formula & case & method & remark & result \\
\hline
N2 adsorbed on bare NiAl(110) & coverage 1.08 per nm², intact & rev-vdW-DF2 & - & shortest bond from adsorbate N to surface Ni 1.85 Å \\
bare Cu(111) & reaction RuO4 → RuO3* + O* at a full inhibitor layer of pyrrole (bound by pyrrole → C4H4N* + ½ H2; 4.0 per nm²), 1.48 nm² cell, gas at 10 Pa & transition-state theory on rev-vdW-DF2//r2SCAN+rVV10 & not checked against measurements; its electronic state is in doubt; the inhibitors move aside, over an unknown barrier; with estimated vibrations & activation energy for reaction out of the adsorbed state from the Arrhenius equation at 250 °C 1.20 eV; log10 of the forward rate constant from the adsorbed state (s⁻¹) at 250 °C 1.6; log10 of the reverse rate constant in s⁻¹ at 250 °C 7.1; log10(r$_{fwd}$ / s⁻¹) per site at 250 °C, reverse reaction neglected 1.6 \\
GaN (wurtzite), Mg content 25% and W content 8.33% of cation sites & zero stress, one Ga$_{32}$Mg$_{12}$W$_{4}$N$_{48}$ special quasirandom structure (SQS) & hybrid DFT (HSE06) & not checked against measurements & electromechanical coupling coefficient k_t² 2.7 % \\
amorphous Si3N4 with 4.3 NH2 and 4.3 NH per nm² & reaction N-H* + MoO2Cl2 → N-MoO2Cl* + HCl at a full inhibitor layer of 1,2,4-triazole (bound by triazole + NH2* → C2H2N3* + NH3; 3.4 per nm²), 1.16 nm² cell & optB88-vdW//r2SCAN+rVV10 & not checked against measurements; its edge-sharing tetrahedra may be unusually reactive; one patch of a glass that a learned potential made; the slab has a lower form & transition-state energy referenced to the reactants at infinite separation 0.45 eV; energy barrier with respect to the adsorbed state 1.73 eV \\
(101) face of alpha-cristobalite SiO$_{2}$ carrying 4.9 hydroxyls per square nanometre as single silanols & Br atom (in Br3Hf; bonded to Hf; accepting an H bond from O; one of 3 alike) of the adsorbed product of the step O-H* + HfBr4 → O-HfBr3* + HBr, adsorbate coverage of 0.61 per nm² & PBEsol ΔSCF on r2SCAN+rVV10 geometries & not checked against measurements; the product may have lower forms & Br 3d5/2 binding energy shift relative to Br bonded to Hf in gas-phase HfBr$_{4}$ -1.17 eV \\
gaseous BrF2⁻ & singlet, anion of: bromine difluoride & ωB97X-D3(BJ) & - & zero-point energy 0.082 eV \\
acac-release step SiHOC(CH$_{3}$)(CHC(CH$_{3}$)(O))* ⟶ acac* + SiH* at the Ru(10$\bar{1}$1) surface & acac: acetylacetonate & RPBE//rev-vdW-DF2 & not checked against measurements & energy of reaction with all species adsorbed separately -0.85 eV \\
surface reaction MoOI$_{2}$_ads → MoOI_ads + I_ads on single-crystal Mo(110) & - & harmonic transition-state theory on RPBE//rev-vdW-DF2 & - & lg(k$_{fwd}$/s⁻¹) at 200 °C 12.3; lg(k$_{fwd}$/s⁻¹) at 300 °C 12.3; lg(k$_{fwd}$/s⁻¹) at 400 °C 12.3; log10 of the site-normalized backward rate constant in s⁻¹ at unit coverages, 300 °C 7.6 \\